NH₄HCO₃ in Pccn | r2SCAN+rVV10 | ΔE(VB1–VB2): 0.00 eV
AlMnHf₂ in P4/mmm | r2SCAN meta-GGA | g(EF): 0.22 per eV per atom
BiCdSrBaAs in Cmc2₁ | r2SCAN+rVV10 | E above hull: 8 meV per atom | cohesion energy: 3.28 eV per atom | density: 6.17 g/cm^3 | DFT+SOC formation energy: -1.050 eV per atom
OsLiRbCl₆ in P312 | r2SCAN+rVV10 | saturation magnetization: 0.093 T
MoNbCrO₆ in C2/c | r2SCAN+U shifted to the HSE06 gap | theoretical E_onset − Eg: 0.34 eV | direct optical absorption onset E_onset at 10 μm⁻¹: 2.89 eV | direct-transition absorption coefficient α(589 nm): 6.3 per μm | ideal solar conversion efficiency of a 0.5 micron thick PV cell without phonon-assisted absorption: 23.4 %
Cu₁₀Ni₂La in Fmmm | r2SCAN meta-GGA | g(EF): 0.51 per eV per atom
IrCo₂Ta in I4̄m2 | r2SCAN meta-GGA | nearest-neighbour bond length d(Co–Ir): 2.65 Å | nearest-neighbour bond length d(Ta–Co): 2.65 Å
Cr₂Ag₂PS₆ in C2/m | HSE06 hybrid DFT | theoretical minimum direct energy gap: 1.16 eV
ZrInS₂ in P3m1 | r2SCAN+rVV10 | Vzz(In): 7.95 ×10²¹ V/m² | ηQ(In): 0.00 | unsigned quadrupole coupling constant (QCC) of In: 148 MHz | highest nuclear quadrupole resonance frequency of indium: 24.7 MHz | Vzz(Zr): -2.62 ×10²¹ V/m² | ηQ(Zr): 0.00
CrFeRb₂F₆ in I4/mmm | r2SCAN+U | effective mass of holes in the a–b plane: 23 mₑ | hole effective mass along the c axis: 2.1 mₑ
Ca2Pd7Al12 in P-6 | r2SCAN meta-GGA | unscreened Drude plasma frequency ħω_p: 3.86 eV | minimum unscreened plasma energy over polarizations: 2.71 eV | lowest plasmon energy: 15.46 eV | −Re(ε)/Im(ε) at a wavelength of 633 nm: 0.18 | αs (opaque sample): 39 % | light transmittance τv of a 10 nm layer: 27 %
GaAgMg₆ in I4/mmm | r2SCAN meta-GGA | interband contribution to ε2 at 3 eV: 3.6 | interband contribution to ε2 at 5 eV: 1.0